Calculated properties

formula, space group, case, theory, result
WMoSe4, P-6m2, "neutral Se-on-W antisite, 24-atom cell", PBE+D3(BJ), mean outward shift of the defect site's first shell of neighbours 0.079 Å; largest shift of a host atom 0.152 Å
Cd2SnGeO6, "R3, no. 146", "neutral vacant cadmium site (site 2 of 2), 40-atom cell", DFT (r2SCAN), mean outward shift of the defect site's first shell of neighbours 0.115 Å; largest shift of a host atom 0.150 Å
B1 LiCl, -, "neutral vacant lithium site, 32-atom cell", DFT (PBEsol), mean outward shift of the defect site's first shell of neighbours 0.064 Å; largest shift of a host atom 0.067 Å
K2PtBr4 (potassium platinum bromide), "P4/mmm, no. 123", "neutral platinum on the bromine site, under +2.4% of biaxial strain in the (001) plane (on the ordered crystal's own axes), 28-atom cell", DFT (PBE), mean outward shift of the defect site's first shell of neighbours -0.077 Å; largest shift of a host atom 0.077 Å
ordered InP0.5Sb0.5, "P-4m2, no. 115", "neutral vacant antimony site, 32-atom cell", DFT (PBEsol), mean outward shift of the defect site's first shell of neighbours -0.470 Å; largest shift of a host atom 0.670 Å
intermetallic Mg2AuCu3, "R-3m, no. 166", "neutral vacant copper site, under -0.75% of biaxial strain in the (0001) plane ({111} on the underlying cubic axes), 24-atom cell", DFT (PBE), mean outward shift of the defect site's first shell of neighbours -0.017 Å; largest shift of a host atom 0.086 Å
ordered Sn0.125Si0.375Ge0.5, "P3m1, no. 156", "neutral vacant germanium site (next to 1 Ge and 3 Sn), 32-atom cell", DFT (PBEsol), mean outward shift of the defect site's first shell of neighbours -0.417 Å; largest shift of a host atom 0.426 Å
ScAlCTe, "R3m, no. 160", "neutral vacant aluminum site, 28-atom cell", DFT (PBEsol), mean outward shift of the defect site's first shell of neighbours 0.537 Å; largest shift of a host atom 0.537 Å
Ta3NbS8, C2/m, "neutral Nb-on-Ta antisite (site 1 of 2), 24-atom cell", PBE+D3(BJ), mean outward shift of the defect site's first shell of neighbours 0.008 Å; largest shift of a host atom 0.009 Å
SnPt2S6, P-3m1, "neutral S vacancy (site 3 of 3), 36-atom cell", PBE+D3(BJ), mean outward shift of the defect site's first shell of neighbours 0.009 Å; largest shift of a host atom 0.086 Å
TaMo2N3, Pmm2, "neutral N vacancy (site 3 of 4), 24-atom cell", DFT (PBE), mean outward shift of the defect site's first shell of neighbours -0.017 Å; largest shift of a host atom 0.090 Å
Bi2SbTe3, "P3m1, no. 156", "neutral vacant tellurium site (site 4 of 6), 36-atom cell", PBE+D3(BJ), mean outward shift of the defect site's first shell of neighbours -0.271 Å; largest shift of a host atom 0.284 Å
Ta2Si (tantalum silicide), "I4/mcm, no. 140", "neutral vacant silicon site, 24-atom cell", DFT (PBEsol), mean outward shift of the defect site's first shell of neighbours -0.065 Å; largest shift of a host atom 0.073 Å
MgBe4Au3, R3, "neutral Au vacancy, 32-atom cell", DFT (PBE), mean outward shift of the defect site's first shell of neighbours -0.047 Å
CsRbB2C14, "Cm, no. 8", "neutral vacant boron site, 36-atom cell", DFT (PBEsol), mean outward shift of the defect site's first shell of neighbours -0.057 Å; largest shift of a host atom 0.255 Å
ordered Ga0.5Al0.5N, "P3m1, no. 156", "neutral gallium on the aluminum site (site 1 of 3), 48-atom cell", DFT (PBE), mean outward shift of the defect site's first shell of neighbours 0.051 Å; largest shift of a host atom 0.063 Å
Ge3N4, "I-43d, no. 220", "neutral vacant germanium site, 28-atom cell", DFT (PBEsol), mean outward shift of the defect site's first shell of neighbours -0.005 Å; largest shift of a host atom 0.102 Å
Al12As9SbP2, "Pm, no. 6", "neutral vacant arsenic site (site 1 of 6), 24-atom cell", DFT (PBE), mean outward shift of the defect site's first shell of neighbours -0.172 Å; largest shift of a host atom 0.564 Å
ordered Ge0.5Si2.5N4, "Pm, no. 6", "neutral vacant nitrogen site (site 8 of 8), 28-atom cell", DFT (PBEsol), mean outward shift of the defect site's first shell of neighbours -0.043 Å; largest shift of a host atom 0.044 Å
Bi5SbTe6, P3m1, "neutral Te vacancy (site 6 of 6), 36-atom cell", PBE+D3(BJ), mean outward shift of the defect site's first shell of neighbours -0.154 Å; largest shift of a host atom 0.305 Å
In4Te3, R-3m, "neutral In-on-Te antisite (site 2 of 2), 28-atom cell", DFT (PBEsol), mean outward shift of the defect site's first shell of neighbours -0.029 Å; largest shift of a host atom 0.186 Å
Ti2Cd, I4/mmm, "neutral Cd vacancy, 27-atom cell", DFT (r2SCAN), mean outward shift of the defect site's first shell of neighbours -0.029 Å; largest shift of a host atom 0.115 Å
ordered Si0.5Ge0.5, "Pmm2, no. 25", "neutral vacant silicon site (next to 3 Ge and 1 Si), 32-atom cell", DFT (PBE), mean outward shift of the defect site's first shell of neighbours -0.157 Å; largest shift of a host atom 0.212 Å
SnBiSbTe4, "R3m, no. 160", "neutral vacant tellurium site (next to 3 Bi), 28-atom cell", rev-vdW-DF2, mean outward shift of the defect site's first shell of neighbours -0.142 Å; largest shift of a host atom 0.167 Å
Y2Sc3N5 (yttrium scandium nitride), "C2/m, no. 12", "neutral vacant scandium site (site 1 of 2), 30-atom cell", DFT (LDA), mean outward shift of the defect site's first shell of neighbours 0.189 Å; largest shift of a host atom 0.199 Å
Zr4CN3, "R-3m, no. 166", "neutral nitrogen on the carbon site, 32-atom cell", DFT (PBE), mean outward shift of the defect site's first shell of neighbours 0.006 Å; largest shift of a host atom 0.021 Å
CsBe2BO3F2, "R32, no. 155", "neutral vacant beryllium site, 36-atom cell", DFT (PBE), mean outward shift of the defect site's first shell of neighbours 0.197 Å; largest shift of a host atom 0.376 Å
W5Ge3 (tungsten germanide), "P63/mcm, no. 193", "neutral tungsten on the germanium site, 32-atom cell", DFT (PBEsol), mean outward shift of the defect site's first shell of neighbours -0.013 Å; largest shift of a host atom 0.177 Å
LaScSb (lanthanum scandium antimonide), "I4/mmm, no. 139", "neutral vacant antimony site, 30-atom cell", DFT (PBEsol), mean outward shift of the defect site's first shell of neighbours -0.007 Å; largest shift of a host atom 0.039 Å
WMoSe2Te2, "P3m1, no. 156", "neutral vacant selenium site (site 3 of 4), 36-atom cell", rev-vdW-DF2, mean outward shift of the defect site's first shell of neighbours 0.069 Å; largest shift of a host atom 0.144 Å
Nb2CN, R-3m, "neutral N vacancy, 28-atom cell", DFT (PBEsol), mean outward shift of the defect site's first shell of neighbours 0.028 Å; largest shift of a host atom 0.068 Å
ilmenite CdSnO3, -, "neutral vacant oxygen site, 30-atom cell", DFT (PBE), mean outward shift of the defect site's first shell of neighbours -0.103 Å; largest shift of a host atom 0.265 Å